Simulation summary

## D022 zirconium trialuminide, Hg(Al) (site 2 of 2), 1/27 substitution
PBE results
energy of substitution: 0.98 eV

## zirconium carbosulfide MAX phase, Sc(Zr), 1/16 substitution
PBEsol results
energy of substitution: 0.02 eV